Computed values

With r2SCAN, we obtain for cleavage along the (100) plane of In (space group I4/mmm) (body-centred tetragonal structure, cut between atomic planes 1.61 Å apart) (remark: in r2SCAN the structure is unstable, or nearly so, even before it's strained) a surface broken bond density D_b of 36.9 per nm² and a longitudinal modulus along the plane normal of 59 GPa.